DFT results

We ran PET-OMat-S (machine-learned potential) on Ir4Ni3PdGe3Si5 [Pm] and found that its volume is 14.4 Å³/atom.
In the lab, GaSb (zincblende, F-43m) shows an electron affinity of 4.03 eV (300 K). We ran r2SCAN on the (10-10) wurtzite GaSb surface (3.7 Å thick) and found that its conduction band minimum below the vacuum level is 3.68 eV.
When MgPbTi2O6 [I4mm] is calculated with LDA+U (remark: doubtful: it relaxed to a cell whose proportions differ from the given one's by over 8%), the volume is 12.0 Å³/atom.
We ran PET-OMAD-S (machine-learned potential) on SnGe2Se2Te [P3m1] and found that its bulk modulus is 41 GPa.
When indium incorporated on the aluminum sublattice (In_Al) in B2 ScAl [Pm-3m] (substitution level 1/16) is calculated with r2SCAN, the ΔE_sub is 0.11 eV.
When the (010) RuTiO4 surface [Cmmm] (13.3 Å thick) is calculated with CHGNet 0.3.0 (machine-learned potential), the E_surf is 0.39 J/m2.
We ran PBE on a neutral H interstitial in WMoC [I-4m2] (30-atom cell) and found that its density of states N(E) averaged over approximately EF ± 0.4 eV is 0.422 states/eV per atom.
We ran PBEsol on Hf2Zr3N5 [C2/m] and found that its volume is 11.6 Å³/atom.
When BN (cubic, F-43m) is measured, the electron affinity is -0.3 eV. We ran PBE on an atomically thin sheet of BN [Fmm2] (4 ML) and found that its conduction band minimum below the vacuum level is 1.99 eV.
When SnSb2Se2Te2 [Cm] is calculated with optB88-vdW, the volume is 31.7 Å³/atom.
We ran PBEsol on In2AlNP2 [P3m1] (remark: without LO-TO splitting) and found that its highest optical phonon frequency at Γ is 511 cm-1.
When a neutral platinum vacancy (V_Pt) in NiAs-type PtSb [P63/mmc] (supercell of 32 atoms, under antimony-rich conditions) is calculated with PBE, the ΔEf is -0.16 eV.
When a neutral gallium vacancy (V_Ga) in InGaO3 [R32] (40 atoms/cell) is calculated with PBE, the mean outward NN displacement Δr around the defect is 0.193 Å and the largest atomic shift in the host crystal is 0.237 Å.
When the (11-20) InAlAsP surface [P3m1] (8.2 Å thick) is calculated with r2SCAN, the E_vac − E_VBM is 5.71 eV.
When the (010) MgSn2O3 surface [P21/m] (6.0 Å thick) is calculated with PBE, the E_vac − E_VBM is 4.61 eV.
When Na substituting for Rb in Rb [Im-3m] (1 in 32) is calculated with PBE, the ΔE_sub is 0.15 eV.
When a neutral germanium-on-silicon antisite (Ge_Si) (site 4 of 4) in Ge3Si7 [Imm2] (supercell of 30 atoms, under silicon-rich conditions) is calculated with SevenNet-0 (machine-learned potential), the ΔEf is -0.02 eV.
When an atomically thin sheet of Sn2SSe [Amm2] (2 ML) is calculated with r2SCAN+rVV10, the average distance from each atom to its closest neighbor is 2.625 Å, the separation of the outermost nuclei along the surface normal is 8.705 Å and the average layer-to-layer distance is 5.827 Å.
We ran r2SCAN on NaAuPb [Fmmm] and found that its density of states N(E) averaged over approximately EF ± 0.4 eV is 0.323 states/eV per atom.
We ran PBEsol on the (11-20) CoNiGe2Si2 surface [R-3m] (3.9 Å thick) and found that its E_surf is 1.42 J/m2.
When a neutral Au vacancy (next to 6 Ag and 6 Au) in Ag3Au5 [I4/mmm] (32-atom cell, Au-rich) is calculated with PBEsol, the ΔEf is 0.94 eV.
We ran PBEsol on the (10-10) δ-Ni2Al3 surface (10.5 Å thick) and found that its electron work function is 4.53 eV.
We ran PBEsol on a neutral cesium vacancy (V_Cs) in cubic perovskite CsCaF3 (35 atoms/cell) and found that its total spin moment per cell is 1 Bohr magnetons and its highest spin magnetic moment among all atomic sites is 0.050 Bohr magnetons.
We ran PBE on a neutral O vacancy (site 5 of 7) in Pb4Ti2Sb2O13 [Imm2] (42-atom cell) and found that its mean outward NN displacement Δr around the defect is -0.012 Å and its largest atomic shift in the host crystal is 0.362 Å.
When Na4BaSrCd2Sb4 [Pm] is calculated with PBE+D3(BJ) (remark: doubtful: it includes the strain energy of another functional's geometry), the enthalpy of formation is -0.62 eV atom⁻¹.
When In3AsSb2 [P3m1] is calculated with PBE (remark: doubtful: it includes the strain energy of another functional's geometry), the enthalpy of formation is -0.14 eV atom⁻¹.
When WReS4 [Cm] is calculated with PBE+D3(BJ), the volume is 17.1 Å³/atom.
When an atomically thin sheet of Zr3PtSeS7 is calculated with PET-OMat-S+D3(BJ) (machine-learned potential) (remark: doubtful: the cell and its end members may not have kept one structure), the E_mix (reference: Pt4SeS7 and Zr4SeS7 sheets of the same type) is 70.07 meV per atom.
We ran HSE06 on Mg3Zn2CdTe6 [P31m] and found that its calculated band gap Eg is 2.18 eV.
When the (110) MoFePt2 surface [P4/mmm] (7.7 Å thick) is calculated with PBE (remark: doubtful), the spin polarization near EF is -21.15 %.
When NaLiCu2O2 [Immm] is calculated with PBEsol, the crystal density is 3.936 g/cm³, the average distance from each atom to its closest neighbor is 1.916 Å, the lattice parameter a is 4.476 Å, the cell length b is 8.233 Å, the lattice constant c is 8.656 Å and the mean Li–neighbor distance (4 nearest neighbors) is 2.142 Å.
We ran PBEsol on the (100) MnSTe surface [Pca21] (5.9 Å thick) and found that its average distance from each atom to its closest neighbor is 2.356 Å, its slab thickness between the outermost nuclei is 5.072 Å and its minimum interatomic distance is 2.241 Å.